DFT results

[r²SCAN] orthorhombic MnGeOS (Pbca, #61): zz component of the S electric-field-gradient tensor in its principal axis system = 7.25 ×10²¹ V/m², η of the EFG at S = 0.44, absolute value of the nuclear quadrupole coupling constant of sulfur = 12.2 MHz, highest-frequency S NQR line = 6.28 MHz
[r²SCAN] tetragonal Sc2AgZn2 (P4/mbm, #127): Sc 3d PDOS at EF (states/eV/Sc atom) = 1.38, Ag 4d PDOS at EF (states/eV/Ag atom) = 0.053, Zn 3d PDOS at EF (states/eV/Zn atom) = 0.017
[r2SCAN+U] MgNiAu2O6 (C2/c): spin polarisation at the Fermi level = 100 %
[r²SCAN] Zr2Pt2AlBi (I-42d): mn* parallel to the (001) plane = 0.76 m0, electron effective mass along [001] = 1.1 m0